{"compound": "metallic silver", "space_group": "Fm-3m", "system": "substitutional tungsten dopant", "method": "optB86b-vdW on r²SCAN geometries", "magnetic moment of W [μB]": 1.21}